DFT results

Within ωB97X-D3(BJ), the gas-phase Al(CH3)2Cl···BH3 adduct formed prior to ligand exchange to AlH(CH3)2 and BH2Cl (singlet) is found to have an interatomic distance R(Al-Cl) for the bond cleaved during the reaction of 2.11 Å, a Mayer bond order of the Al–Cl bond broken in the reaction of 1.19, an interatomic distance R(B-H) for the bond cleaved during the reaction of 1.29 Å, a Mayer bond order of the B–H bond broken in the reaction of 0.52, a separation of the aluminum and hydrogen atoms between which the reaction forms a bond of 1.73 Å and a MBO of the Al–H bond that forms in the reaction of 0.44.
the post-reaction complex of the ligand exchange PtCl2(CO)2 + AlH(CH3)2 → PtHCl(CO)2 + Al(CH3)2Cl in the gas phase (singlet) was studied in ωB97X-D3(BJ), where its separation of the aluminum and chlorine atoms between which the reaction forms a bond equals 2.19 Å and its MBO of the Al–Cl bond that forms in the reaction equals 0.88.
Within ωB97X-D3(BJ), the gas-phase MoO2Cl2···AlI3 adduct formed prior to ligand exchange to MoO2ClI and AlClI2 (singlet) is found to have a separation of the aluminum and chlorine atoms between which the reaction forms a bond of 4.27 Å and a MBO of the Al–Cl bond that forms in the reaction of 0.00.
Within ωB97X-D3(BJ), the first-order saddle point on the gas-phase ligand-exchange pathway from WOCl4 + Al(CH3)3 to WO(CH3)Cl3 + Al(CH3)2Cl (singlet path, step 1 of 2) is found to have a separation of the aluminum and chlorine atoms between which the reaction forms a bond of 2.32 Å and a MBO of the Al–Cl bond that forms in the reaction of 0.51.